DFT results

At the LAK with a full core hole on r²SCAN geometries level, a hydroxyl's O at interstitial H (charge +1) in a-InGaZnO$_{4}$ (cooling rate 270 K/ps) (remark: such values missed their lab check; a learned potential made the glass; some sites include a lasting rearrangement of the glass) shows a site-averaged O K-edge XANES onset energy (36 sites, 0.25 Mb cross-section criterion, 1 eV broadening, energy scale aligned with the measured ZnO peak) of 533.52 eV, a 36-site minimum of the O K-shell photoabsorption threshold E$_{th}$ (0.25 Mb crossing, 1 eV smearing, calibrated to the experimental ZnO peak position) of 532.76 eV, a 36-site maximum of the O K-shell photoabsorption threshold E$_{th}$ (0.25 Mb crossing, 1 eV smearing, calibrated to the experimental ZnO peak position) of 534.23 eV, a variability (1 SD) of the O K-edge absorption threshold across 36 sites of 0.41 eV, an O K-edge absorption onset averaged over the 7 sites bonded to 2 In and 1 Zn (0.25 Mb threshold, 1 eV broadening, calibrated to the measured ZnO peak) of 533.20 eV and an O K-edge absorption onset averaged over the 4 sites bonded to 1 In and 1 Ga (0.25 Mb threshold, 1 eV broadening, calibrated to the measured ZnO peak) of 533.62 eV.